DFT results

| Compound | Space group | System | Functional | Remark | Result |
|---|---|---|---|---|---|
| Ni2Se3S | C2/m | C2/m order with 29% unlike pairs | MACE-MPA-0 (machine-learned potential) | doubtful: it includes the strain energy of another functional's geometry | formation energy from the elements -0.2 eV/atom |
| Al₄B₃Sb₃As₄ | R3m | - | SCAN | - | computed electronic band gap 0.0 eV |
| HfGe₂SiO₈ | Pmmn | - | r²SCAN | - | atomic volume 10 A^3/atom |
| D019 MoCo₃ | P6₃/mmc | - | PBEsol+SOC | - | net magnetization 0.2 μ_B/atom |
| Hf₆PbAs₂ | P3 | - | r²SCAN | - | mean density of states in a window of roughly ±0.4 eV centred on EF 0.471 states/eV per atom |
| NbF₅ | P4/n | at 4.5 gigapascals | DD-r²SCANH | - | computed electronic band gap 9.5 eV |
| TaCo5 | P-62m | on the lattice of TaCu5 | MS-B86bl | - | net magnetization 1.1 μ_B/atom |
| MnFeHfSi₂ | I4̄m2 | - | HSE06 | doubtful: it relaxed to a cell whose proportions differ from the given one's by over 8% | mean density of states in a window of roughly ±0.2 eV centred on EF 0.267 states/eV per atom; DOS spin polarization near EF -17.66 %; maximum atom-resolved spin moment 3.554 μ_B |
| SrMg₂Au₂Al₂ | R3̄m | - | HISS | - | bulk modulus B 59 GPa |
| CuAuNiSn₂ | P3m1 | - | r²SCAN | - | lattice parameter along the a axis 4.334 angstrom; c-axis length 5.407 angstrom; volumetric mass density 10.51 g/cm^3; mean nearest-neighbour distance 2.631 angstrom |
| PuCo2Si2 | Fmmm | +2.25% uniaxial strain along [100] | HSE06 | - | net magnetization 0.0 μ_B/atom |
| MgZrZn | P4/nmm | in the unit cell of MgZrAg | r²SCAN | - | mean density of states in a window of roughly ±0.2 eV centred on EF 0.628 states/eV per atom; Voigt–Reuss–Hill shear modulus 33.90 GPa; VRH Young's modulus 84.33 GPa; elastic stiffness c11 85.58 GPa; elastic stiffness c12 25.05 GPa; elastic stiffness c13 49.23 GPa |